formula & system & theory & calculated E_gap [eV] & expt. \\
\hline
Ca4Al2N & (110)-cut slab, thickness t ≈ 8 Å (ordered-cell indices), Ba substitution at the outermost Ca sites & HSE06 & 0.00 & - \\
B1 cadmium monoxide & - & HSE06+D3(BJ) & 0.89 & optical gap 2.3 eV (undoped) \\